Calculated properties

Compound & Case & Theory & Remark & (+1/0) charge transition level above the VBM of amorphous Al2O3 [eV] \\
\hline
defect complex of an oxygen vacancy and an added fluorine atom near the a-Al2O3/a-SiO2 heterointerface & distance from interface 1 into the amorphous Al2O3: 0.6 Å & TASK & one site in one model; a metastable level in HSE06; includes a wider rearrangement of the stack; an unsure charge correction; the same calculation in HSE06 missed its lab check & 4.89 \\